Computed values

According to r²SCAN, a neutral missing Ti atom (VTi) (site 1 of 2) in ordered Zr<sub>0.25</sub>Ti<sub>0.75</sub>O<sub>2</sub> (P-4m2) (supercell of 48 atoms) has a mean outward relaxation of the nearest neighbours around the defect of 0.149 angstrom and a maximum host-atom displacement Δr<sub>max</sub> of 0.535 angstrom.
According to r2SCAN+rVV10, As replacing O (AsO) in LiNbO3-type zinc metatitanate (1/24 substitution) has a net spin magnetic moment per cell of 1 μB and a highest spin moment of any atom of 0.332 μB.
At the HSE level, Al replacing Zn (AlZn) in CaScZn<sub>4</sub> (F-43m) (1/16 substitution) shows a density of electronic states g(E) within roughly 0.4 eV on either side of the Fermi level of 0.413 states/eV per atom.
At the GGA-PBEsol level, Ni<sub>3</sub>Cu<sub>4</sub>(100) (C2/m) (16.1 Å thick film) shows a specific surface energy of 2.38 J m-2.